Simulation summary

Compound; Case; Method; Normal kinetic energy of GeCl at 171.88 fs [eV]; Normal kinetic energy of GeCl at 215.6 fs [eV]
Si0.5Ge0.5(100)-(2×1), with one H on each dimer atom, then modified (H replaced by Cl: 6.5 per nm²); recoil ejection of GeCl from the surface, kick along the outward normal to the group GeCl as a whole, which has 2 Ge-Ge and 1 Ge-Si bonds to the surface and whose Ge lies 2.05 Å below the highest atom, 1.22 nm² cell at 0 K, one trajectory after a recoil of 7.012 eV; r²SCAN molecular dynamics; 0.77; 0.55